ReRu (space group P3m1) by PET-OMat-S (machine-learned potential) → formation energy -0.1 eV/atom
SiC (space group P63/mmc) by DFT (PBEsol) → formation energy 0.4 eV/atom [experiment: SiC (cubic, F-43m): formation enthalpy -66.9 kJ/mol (298 K)]
Ca2SnTiO6 (space group Pmm2) by DFT (PBE) → formation energy -2.6 eV/atom
AlTaO4 (space group P2/c) by r2SCAN meta-GGA (remark: doubtful: it includes the strain energy of another functional's geometry) → formation energy -3.2 eV/atom
InBNAs (space group Cm) by PET-OMat-S (machine-learned potential) (remark: doubtful: it includes the strain energy of another functional's geometry) → formation energy 0.4 eV/atom
CdIn (space group P-6m2) by LAK (remark: doubtful: it includes the strain energy of another functional's geometry) → formation energy 0.1 eV/atom
Al3PAs2 (space group P3m1) by DFT (PBEsol) → formation energy -0.5 eV/atom
Ga2Sb2S3Te3 (space group Cm) by LAK (remark: doubtful: it includes the strain energy of another functional's geometry) → formation energy -0.3 eV/atom